Relaxed structures from a DFT study of Ru on Nb's site at the 1/2⟨111⟩ screw dislocation in Nb (Im-3m)

They can include metastable forms and reference structures, such as a clean host or a free molecule. Learned potentials proposed many of the starting structures, and made any amorphous part.

The defect in the dipole's cell (Nb404Ru), relaxed in PBEsol with the first 222 atoms held:
405
Lattice="20.0833 -20.8592 1.4861 20.0833 20.8592 -1.4861 0 0 8.5031" pbc="T T T"
Nb 34.175 3.365 -0.151
Nb 6.013 5.881 -0.106
Nb 15.473 -1.025 0.122
Nb 30.237 1.029 0.224
Nb 10.142 3.651 0.221
Nb 30.234 5.734 0.209
Nb 27.484 -3.616 0.392
Nb 11.457 -8.085 0.644
Nb 11.462 -3.385 0.558
Nb 32.935 1.031 0.701
Nb 8.775 1.329 0.714
Nb 36.821 3.387 0.676
Nb 4.669 3.598 0.686
Nb 26.17 -1.316 1.019
Nb 18.139 -1.093 1.017
Nb 32.847 5.721 0.962
Nb 8.76 5.883 1.038
Nb 22.065 -3.538 1.114
Nb 18.024 -5.757 1.225
Nb 31.607 -1.334 1.165
Nb 7.447 -1.036 1.178
Nb 18.022 -15.104 1.255
Nb 22.016 -12.722 1.275
Nb 18.009 -10.43 1.293
Nb 22.019 -8.134 1.258
Nb 26.105 -5.878 1.344
Nb 14.088 -3.372 1.294
Nb 28.92 3.38 1.321
Nb 26.103 -10.428 1.428
Nb 14.072 -8.076 1.438
Nb 14.071 -12.788 1.451
Nb 35.56 1.017 1.526
Nb 3.401 1.272 1.47
Nb 10.148 -5.739 1.67
Nb 30.24 -3.655 1.658
Nb 10.145 -1.034 1.655
Nb 7.389 3.617 1.793
Nb 20.811 -1.182 1.946
Nb 31.551 3.379 1.945
Nb 20.809 -19.681 2.008
Nb 31.542 8.079 2.007
Nb 20.682 -5.812 2.14
Nb 24.762 -3.595 2.12
Nb 16.736 -3.391 2.119
Nb 28.871 -1.329 2.136
Nb 12.847 -1.041 2.131
Nb 20.678 -15.047 2.173
Nb 20.67 -10.429 2.211
Nb 16.691 -12.777 2.273
Nb 24.733 -12.705 2.3
Nb 24.736 -8.151 2.282
Nb 16.692 -8.084 2.259
Nb 12.761 -5.727 2.421
Nb 38.224 1.089 2.424
Nb 6.077 1.315 2.434
Nb 12.764 -10.432 2.472
Nb 28.852 -5.884 2.488
Nb 27.535 1.036 2.581
Nb 11.511 1.324 2.578
Nb 34.175 3.365 2.683
Nb 6.013 5.881 2.729
Nb 8.831 -3.384 2.768
Nb 23.49 -1.273 2.89
Nb 19.394 -3.457 3.008
Nb 15.473 -1.025 2.956
Nb 30.234 5.734 3.043
Nb 19.392 -17.403 3.054
Nb 19.336 -8.107 3.14
Nb 23.378 -5.862 3.127
Nb 30.237 1.029 3.058
Nb 10.142 3.651 3.055
Nb 15.39 -15.137 3.239
Nb 23.371 -14.994 3.162
Nb 19.334 -12.752 3.156
Nb 23.37 -10.428 3.205
Nb 15.388 -5.726 3.211
Nb 27.484 -3.616 3.227
Nb 15.38 -10.431 3.275
Nb 27.473 -12.699 3.39
Nb 27.478 -8.159 3.373
Nb 11.462 -3.385 3.392
Nb 11.457 -8.085 3.478
Nb 32.935 1.031 3.535
Nb 8.775 1.329 3.548
Nb 36.821 3.387 3.51
Nb 4.669 3.598 3.52
Nb 32.847 5.721 3.796
Nb 22.065 -3.538 3.949
Nb 26.17 -1.316 3.853
Nb 18.139 -1.093 3.851
Nb 8.76 5.883 3.872
Nb 22.059 -17.322 4
Nb 31.607 -1.334 3.999
Nb 7.447 -1.036 4.012
Nb 18.022 -15.104 4.089
Nb 22.016 -12.722 4.109
Nb 18.009 -10.43 4.128
Nb 22.019 -8.134 4.092
Nb 18.024 -5.757 4.059
Nb 14.088 -3.372 4.128
Nb 26.105 -5.878 4.179
Nb 28.92 3.38 4.155
Nb 14.071 -12.788 4.286
Nb 26.103 -10.428 4.262
Nb 14.072 -8.076 4.272
Nb 3.401 1.272 4.305
Nb 35.56 1.017 4.36
Nb 10.148 -5.739 4.504
Nb 30.24 -3.655 4.492
Nb 10.145 -1.034 4.489
Nb 7.389 3.617 4.627
Nb 20.809 -19.681 4.843
Nb 20.811 -1.182 4.78
Nb 31.551 3.379 4.78
Nb 31.542 8.079 4.841
Nb 20.678 -15.047 5.007
Nb 20.67 -10.429 5.046
Nb 20.682 -5.812 4.975
Nb 24.762 -3.596 4.954
Nb 16.736 -3.391 4.953
Nb 28.871 -1.329 4.97
Nb 12.847 -1.041 4.966
Nb 16.691 -12.777 5.107
Nb 24.733 -12.705 5.135
Nb 24.736 -8.151 5.116
Nb 16.692 -8.084 5.093
Nb 12.764 -10.432 5.306
Nb 28.852 -5.884 5.322
Nb 12.761 -5.727 5.255
Nb 38.224 1.089 5.258
Nb 6.077 1.315 5.268
Nb 27.535 1.036 5.416
Nb 11.511 1.324 5.412
Nb 34.175 3.365 5.518
Nb 8.831 -3.384 5.602
Nb 6.013 5.881 5.563
Nb 23.49 -1.273 5.725
Nb 19.394 -3.457 5.843
Nb 15.473 -1.025 5.79
Nb 19.392 -17.404 5.888
Nb 30.237 1.029 5.892
Nb 10.142 3.651 5.89
Nb 30.234 5.734 5.878
Nb 23.371 -14.994 5.996
Nb 19.334 -12.752 5.99
Nb 23.37 -10.427 6.039
Nb 19.336 -8.107 5.975
Nb 23.378 -5.862 5.961
Nb 15.388 -5.726 6.045
Nb 15.39 -15.137 6.073
Nb 15.38 -10.431 6.11
Nb 27.484 -3.616 6.061
Nb 27.473 -12.699 6.225
Nb 27.478 -8.159 6.207
Nb 11.462 -3.385 6.226
Nb 11.457 -8.085 6.313
Nb 36.821 3.387 6.344
Nb 32.935 1.031 6.37
Nb 8.775 1.329 6.382
Nb 4.669 3.598 6.355
Nb 32.847 5.721 6.63
Nb 26.17 -1.316 6.688
Nb 18.139 -1.093 6.686
Nb 8.76 5.883 6.706
Nb 22.059 -17.322 6.834
Nb 22.065 -3.538 6.783
Nb 31.607 -1.334 6.833
Nb 7.447 -1.036 6.847
Nb 18.022 -15.104 6.923
Nb 22.016 -12.722 6.943
Nb 22.019 -8.134 6.926
Nb 18.024 -5.757 6.894
Nb 18.009 -10.43 6.962
Nb 26.105 -5.878 7.013
Nb 14.088 -3.372 6.962
Nb 28.92 3.38 6.99
Nb 14.071 -12.788 7.12
Nb 26.103 -10.428 7.097
Nb 14.072 -8.075 7.106
Nb 3.401 1.272 7.139
Nb 35.56 1.017 7.195
Nb 10.148 -5.739 7.339
Nb 30.24 -3.655 7.327
Nb 10.145 -1.034 7.324
Nb 7.389 3.617 7.461
Nb 20.811 -1.182 7.614
Nb 31.551 3.379 7.614
Nb 20.809 -19.681 7.677
Nb 31.542 8.079 7.675
Nb 20.678 -15.047 7.841
Nb 20.682 -5.812 7.809
Nb 24.762 -3.595 7.789
Nb 16.736 -3.391 7.787
Nb 28.871 -1.329 7.804
Nb 12.847 -1.041 7.8
Nb 16.691 -12.777 7.942
Nb 20.67 -10.429 7.88
Nb 16.692 -8.084 7.927
Nb 24.733 -12.705 7.969
Nb 24.736 -8.151 7.951
Nb 12.764 -10.432 8.14
Nb 12.761 -5.727 8.089
Nb 38.224 1.089 8.092
Nb 6.077 1.315 8.103
Nb 28.852 -5.884 8.157
Nb 11.511 1.324 8.247
Nb 27.535 1.036 8.25
Nb 8.831 -3.384 8.437
Nb 23.49 -1.273 8.559
Nb 19.392 -17.403 8.723
Nb 19.394 -3.457 8.677
Nb 23.371 -14.994 8.831
Nb 19.334 -12.752 8.824
Nb 19.336 -8.107 8.809
Nb 23.378 -5.862 8.795
Nb 15.39 -15.137 8.907
Nb 15.38 -10.431 8.944
Nb 23.37 -10.427 8.874
Nb 15.388 -5.726 8.88
Nb 27.478 -8.159 9.042
Nb 27.473 -12.699 9.059
Nb 22.059 -17.322 9.669
Nb 20.989 17.394 -1.175
Nb 11.531 10.426 -0.655
Nb 27.612 10.428 -0.59
Nb 23.673 8.086 -0.378
Nb 15.659 8.155 -0.402
Nb 15.663 12.691 -0.419
Nb 23.673 12.766 -0.393
Nb 19.701 5.825 -0.26
Nb 19.71 10.424 -0.284
Nb 19.706 15.025 -0.292
Nb 23.644 3.391 -0.242
Nb 15.622 3.593 -0.24
Nb 19.572 1.182 -0.067
Nb 19.574 19.672 -0.129
Nb 10.149 8.155 0.206
Nb 36.982 -1.279 0.41
Nb 4.822 -1.023 0.352
Nb 26.299 8.076 0.445
Nb 26.299 12.778 0.431
Nb 14.286 5.878 0.536
Nb 14.286 10.423 0.453
Nb 26.292 3.369 0.585
Nb 18.366 8.137 0.623
Nb 22.36 10.426 0.586
Nb 18.369 12.709 0.607
Nb 22.356 15.093 0.625
Nb 22.354 5.759 0.654
Nb 18.325 17.307 0.714
Nb 31.626 -5.891 0.842
Nb 18.319 3.543 0.765
Nb 7.531 -5.728 0.919
Nb 22.242 1.09 0.862
Nb 14.214 1.314 0.86
Nb 35.716 -3.606 1.195
Nb 3.56 -3.396 1.202
Nb 28.921 8.08 1.237
Nb 12.911 8.158 1.339
Nb 12.916 12.691 1.321
Nb 24.982 10.427 1.447
Nb 12.899 3.614 1.488
Nb 24.986 5.727 1.501
Nb 17.056 10.423 1.521
Nb 24.984 15.127 1.473
Nb 17.012 5.871 1.592
Nb 21.015 8.144 1.584
Nb 21.018 12.707 1.57
Nb 17.019 14.975 1.558
Nb 10.145 -10.432 1.684
Nb 30.237 -8.16 1.674
Nb 20.989 3.461 1.702
Nb 20.991 17.391 1.656
Nb 24.908 1.022 1.756
Nb 16.894 1.272 1.824
Nb 34.378 -5.89 1.988
Nb 6.206 -3.373 2.03
Nb 11.535 5.882 2.226
Nb 11.534 10.425 2.182
Nb 27.613 10.427 2.243
Nb 34.307 -1.323 2.279
Nb 2.158 -1.095 2.29
Nb 27.617 5.725 2.294
Nb 15.657 8.153 2.431
Nb 15.66 12.693 2.413
Nb 23.673 12.764 2.439
Nb 28.858 -10.43 2.533
Nb 23.673 8.089 2.454
Ru 19.709 10.424 2.5
Nb 19.702 15.028 2.539
Nb 23.642 3.393 2.595
Nb 15.623 3.595 2.592
Nb 19.698 5.823 2.571
Nb 8.836 -8.084 2.709
Nb 19.573 19.671 2.705
Nb 19.571 1.183 2.767
Nb 32.995 -3.624 2.922
Nb 10.151 8.156 3.04
Nb 36.983 -1.28 3.244
Nb 4.822 -1.024 3.186
Nb 26.303 8.077 3.279
Nb 14.294 10.424 3.284
Nb 26.304 12.778 3.266
Nb 26.291 3.371 3.418
Nb 14.284 5.874 3.372
Nb 18.385 8.176 3.438
Nb 22.316 10.426 3.403
Nb 18.387 12.671 3.422
Nb 22.35 5.769 3.483
Nb 22.351 15.083 3.454
Nb 18.322 17.309 3.549
Nb 18.317 3.542 3.6
Nb 31.626 -5.89 3.677
Nb 22.241 1.092 3.695
Nb 14.213 1.312 3.695
Nb 7.531 -5.729 3.753
Nb 35.716 -3.607 4.027
Nb 3.559 -3.398 4.038
Nb 28.923 8.081 4.07
Nb 12.914 8.158 4.174
Nb 12.918 12.691 4.157
Nb 12.898 3.612 4.322
Nb 24.984 5.731 4.336
Nb 17.021 10.423 4.341
Nb 24.994 10.427 4.272
Nb 24.983 15.123 4.308
Nb 17.007 5.862 4.419
Nb 21.038 8.111 4.405
Nb 21.04 12.74 4.39
Nb 17.014 14.985 4.385
Nb 10.15 -10.432 4.519
Nb 30.239 -8.161 4.507
Nb 20.987 3.465 4.537
Nb 20.99 17.388 4.492
Nb 24.907 1.023 4.591
Nb 16.893 1.27 4.658
Nb 34.376 -5.887 4.823
Nb 6.205 -3.374 4.863
Nb 11.53 10.426 5.014
Nb 34.305 -1.321 5.115
Nb 2.157 -1.097 5.123
Nb 27.617 5.726 5.127
Nb 11.534 5.881 5.06
Nb 27.613 10.428 5.079
Nb 15.666 12.694 5.243
Nb 23.676 8.095 5.286
Nb 15.663 8.152 5.261
Nb 19.71 10.425 5.288
Nb 23.676 12.757 5.272
Nb 28.857 -10.43 5.367
Nb 23.644 3.391 5.428
Nb 15.621 3.593 5.428
Nb 19.695 5.825 5.403
Nb 19.699 15.025 5.371
Nb 8.839 -8.084 5.542
Nb 19.572 19.671 5.539
Nb 19.57 1.183 5.601
Nb 32.994 -3.623 5.756
Nb 10.151 8.157 5.874
Nb 4.821 -1.025 6.021
Nb 36.982 -1.278 6.078
Nb 26.304 8.073 6.111
Nb 14.28 10.423 6.126
Nb 26.305 12.783 6.097
Nb 14.281 5.876 6.203
Nb 26.292 3.37 6.252
Nb 22.358 5.754 6.327
Nb 18.37 8.144 6.291
Nb 22.354 10.425 6.257
Nb 18.373 12.703 6.275
Nb 22.361 15.099 6.298
Nb 18.319 3.541 6.433
Nb 18.325 17.31 6.382
Nb 31.626 -5.889 6.511
Nb 22.241 1.091 6.529
Nb 14.213 1.311 6.53
Nb 7.532 -5.729 6.586
Nb 35.715 -3.604 6.862
Nb 3.561 -3.395 6.871
Nb 28.923 8.08 6.907
Nb 12.912 8.156 7.009
Nb 12.916 12.693 6.991
Nb 25.002 10.427 7.102
Nb 24.987 15.126 7.143
Nb 12.899 3.613 7.157
Nb 24.988 5.728 7.171
Nb 17.003 5.856 7.249
Nb 21.035 8.116 7.238
Nb 17.027 10.423 7.176
Nb 21.038 12.734 7.223
Nb 17.011 14.991 7.215
Nb 30.238 -8.161 7.341
Nb 10.148 -10.432 7.352
Nb 24.908 1.021 7.425
Nb 20.987 3.458 7.374
Nb 16.893 1.271 7.493
Nb 34.373 -5.888 7.653
Nb 6.206 -3.373 7.697
Nb 34.305 -1.321 7.949
Nb 11.534 5.882 7.894
Nb 2.158 -1.096 7.957
Nb 27.616 5.724 7.963
Nb 28.856 -10.43 8.202
Nb 8.839 -8.084 8.379
Nb 32.995 -3.624 8.591
